First-principles data

| Formula | System | Functional | Remark | Isotropic ²⁹Si hyperfine coupling a [MHz] | Axial ²⁹Si hyperfine coupling b (A∥ = a + 2b) [MHz] |
|---|---|---|---|---|---|
| 4H-silicon carbide | B_Si-F_C, 4H polytype, charge +1, spin 1/2, on the hexagonal site of Si and the quasi-cubic site of C, about C1 symmetry, nucleus: Si with 4 C at 1.89 to 1.92 Å, 3.11 Å from the atom with the most spin | DD-PBE0 on HSE06 geometries | this charge is never the stable one; the isotropic part lacks core polarization | -106 | -0.92 |